DFT results

HfSnSe4 (P21/m), sheet, 2 layers by r²SCAN+D3(BJ) -> electron affinity 5.21 eV
CsCaI3 (cesium calcium iodide) (#167), (10-10) face, 10.0-Å-thick slab by HSE06 -> electron affinity 1.97 eV